Calculated properties

Within r2SCAN meta-GGA, GeHgSe [Pmn21, No. 31] (under biaxial strain of +2.4% in the (001) plane) (remark: doubtful: it relaxed to a cell whose proportions differ from the given one's by over 8%) is found to have a calculated band gap E_g of 0.76 eV.
CaPb2Te3 [Immm] was studied in MN12-SX, where its calculated band gap E_g equals 1.94 eV.
Within HSE06 hybrid DFT, C4HgN4NiS4 [I-4, No. 82] is found to have a calculated band gap E_g of 3.09 eV.
Within OFR2, Sc4Fe2O [I4/mmm] is found to have a calculated band gap E_g of 0.00 eV.
osmium(VIII) oxide [I-42m, No. 121] (at p = 4 GPa) was studied in ωB97X, where its calculated band gap E_g equals 9.15 eV.
Within WC, AgNi2Sn4 [R-3m, No. 166] is found to have a calculated band gap E_g of 0.00 eV.
GaHgZr2 [P4/mmm, No. 123] (in the unit cell of Zr2HgAl) was studied in rSCAN, where its calculated band gap E_g equals 0.00 eV.
Ru2W3 [R-3m, No. 166] was studied in HISS, where its calculated band gap E_g equals 0.00 eV.